wurtzite aluminum nitride in P6$_{3}$mc, osmium on the aluminum site ($\mathrm{Os_{Al}}$), charge 0, spin 1/2, about Cs symmetry, nucleus: Al with 4 N at 1.88 to 1.90 Å, 3.15 Å from the atom with the most spin, mean of 2 alike; r2SCAN on HSE06 geometries (remark: the isotropic part lacks core polarization); ²⁷Al Fermi contact coupling A$_{iso}$ 19.0 MHz; ²⁷Al dipolar hyperfine coupling b (A$_{∥}$ = a$_{iso}$ + 2b) 1.04 MHz
α-aluminium oxide, carbon on the aluminum site complexed with lanthanum on the aluminum site ($\mathrm{C_{Al}}$–$\mathrm{La_{Al}}$), charge -2, spin 1/2, about C1 symmetry, nucleus: Al with 3 O at 1.80 to 1.88 Å and 1 C at 2.11 Å, 2.11 Å from the atom with the most spin; PBEsol on HSE06 geometries (remark: the isotropic part lacks core polarization); ²⁷Al Fermi contact coupling A$_{iso}$ 33.2 MHz; ²⁷Al dipolar hyperfine coupling b (A$_{∥}$ = a$_{iso}$ + 2b) 3.68 MHz